Task: estimate the DFT-PBEsol result for Li4C2S5O (No. 1) (remark: doubtful: the cell and its end members may not have kept one structure).
Answer: excess enthalpy over a mechanical mixture of C2/c Li2CO3 and C2/c Li2CS3 16.14 meV/atom

Task: estimate the DFT (r2SCAN) result for a (110)-oriented surface of niobium oxide (NbO) (No. 221) (7.9 Å film).
Answer: work function Φ 3.23 eV

Q: What does DFT (r2SCAN) give for a (101)-oriented surface of Pt-Cu-Al compound PtCuAl4 (No. 123) (13.4 Å film)?
A: The near-Fermi-level density of states (DOS, window half-width ≈ 0.2 eV) is 0.378 states/eV per atom.

Task: estimate the revPBE result for the (110) surface of CoCu2 (I4/mmm) (8.7 Å film) (remark: doubtful: it includes the strain energy of another functional's geometry).
Answer: E_surf 1.79 J/m²

Task: estimate the DFT-PBE result for the (110) surface of BaWO4 (I41/amd) (11.3 Å film).
Answer: E_surf 0.46 J/m²

Q: What does r²SCAN+rVV10 give for a (100) film of AlSb (about 14 Å thick, with Bi for the outermost Sb)?
A: The work function Φ is 4.11 eV.

Q: What does DFT-PBEsol give for a (110)-oriented surface of iron cobalt nickel boride (FeCo2NiB2) (No. 42) (3.6 Å film)?
A: The work function Φ is 4.54 eV.

Task: estimate the PBEsol+D3(BJ) result for the (11-20) surface of PbSiGe2 (R3m) (8.3 Å film).
Answer: work function Φ 4.60 eV

Q: What does DFT-PBE give for the (10-10) surface of WAl5 (P6322) (8.4 Å film)?
A: The near-Fermi-level density of states (DOS, window half-width ≈ 0.2 eV) is 0.487 states/eV per atom.

Q: What does WC give for 2H-Ag(11-20) (4.4 Å film)?
A: The calculated electronic band gap is 0.00 eV.
When bulk Ag (phase not stated) is measured, the band gap is 0 eV (a metal, no gap).

Q: What does DFT (LDA) give for BiVS2Se2 (No. 6)?
A: The calculated electronic band gap is 0.00 eV.

Q: What does DFT-PBEsol give for lead hafnium titanium oxide (Pb2HfTiO6) (No. 123)?
A: The ΔEf is -2.42 eV atom⁻¹.

Q: What does DFT (LDA) give for the (11-20) surface of MnBi (P63/mmc) (4.2 Å film)?
A: The work function Φ is 4.39 eV.

Task: estimate the DFT-PBE result for a (100)-oriented surface of sodium zinc antimonide (NaZnSb) (No. 129) (8.9 Å film).
Answer: E_surf 0.33 J/m²

Q: What does WC give for a (11-20) film of KBiS2 (about 10 Å thick)?
A: The calculated minimum direct band gap is 1.193 eV.

Q: What does PBE+D3 give for GaBSb2(11-20) (No. 156) (6.0 Å film)?
A: The work function Φ is 4.00 eV.